First-principles data

PBEsol ΔSCF on r2SCAN+rVV10 geometries run on amorphous SiO2 with surface densities of 2.1 OSi(CH3)3 and 2.1 OH per nm², C atom (in C2H4O; bonded to 3 H and C) of reacted MeCHO (turned into C3H7O (with CH3 from the slab, on Si)), adsorbed at an areal density of 0.69/nm² (remark: not checked against measurements; one small patch, and a learned potential made the glass; the surface is metastable, as it has a lower form; other products may be lower) finished: core-level C 1s binding-energy shift (relative to C bonded to 3 H and C in gaseous MeCHO) = -1.74 eV